Calculated properties

[PBEsol] Nb3VS10 [Pm]: hole mass (harmonic mean over directions) = 1.406 m_e
[MN15] C4H8CuN2O4 [No. 14], at 4 GPa: largest spin moment on one atom = 0.686 μB
[LDA] GaSeBr7 [Pc], +2% uniaxial strain along [100], other dimensions held: calculated smallest direct gap = 2.068 eV
[PBEsol+DMFT] PtCo3 [No. 221], -0.8% biaxial strain in the (110) plane: largest lasting moment of a d shell in the paramagnet = 0.864 μB, largest instantaneous moment of a d shell = 1.655 μB, mass enhancement of the quasiparticles = 2.280